a-Al2O3 functionalized with OH at 7.2 groups/nm², surface O atom (bonded to 3 Al; accepting an H bond from O; 3.0 Å below the adsorbate-free surface's top heavy atom) beside intact adsorbed BF3, coverage 0.90 × 10¹⁴ cm⁻²
functional: HSE06 ΔSCF on r²SCAN+rVV10 geometries
remark: its lab check passed, but had no case like this; one small patch, and a learned potential made the glass; the surface is metastable, as it has a lower form; a bond of the surface opens
core-level O 1s binding energy (from the vacuum level of the adsorbate-free surface, calibrated to one measured line): 535.96 eV
core-level O 1s binding-energy shift (relative to the substrate's own line): -0.03 eV

bare TiN (100) substrate, O atom (bonded to C, and to Ti of the surface; O-C 1.23 Å, O-surface Ti 2.13 Å) of intact adsorbed tricarbonyl(1,3-cyclohexadiene)ruthenium, coverage 0.86 × 10¹⁴ cm⁻²
functional: RPBE ΔSCF on r²SCAN+rVV10 geometries
remark: its lab check passed, but had no case like this
core-level O 1s binding energy (from the Fermi level, calibrated to one measured line): 531.85 eV

p(2×2)-O/Ir(111) (0.25 ML, fcc hollow), surface O atom (bonded to 2 Ir, and to B of the adsorbate; 0.3 Å above the adsorbate-free surface's top heavy atom) beside intact adsorbed BF3, coverage 0.98 × 10¹⁴ cm⁻²
functional: RPBE ΔSCF on r²SCAN+rVV10 geometries
remark: its lab check passed, but had no case like this; a bond of the surface opens
core-level O 1s binding energy (from the Fermi level, calibrated to one measured line): 530.01 eV

bare (110)-oriented molybdenum surface, O atom (bonded to H and C, and to Mo of the surface) of intact adsorbed BuOH, coverage 0.89 × 10¹⁴ cm⁻²
functional: PBEsol ΔSCF on r²SCAN+rVV10 geometries
remark: its lab check passed, but had no case like this
core-level O 1s binding energy (from the Fermi level, calibrated to one measured line): 533.47 eV